According to r2SCAN+rVV10, a single Zn adatom on β-Si3N4(10-10) with 4.5 NH2 and 4.5 NH per nm² (before reaction with the surface) (remark: this method missed its lab check) has a binding energy against the free atom (positive if bound) of 0.24 eV.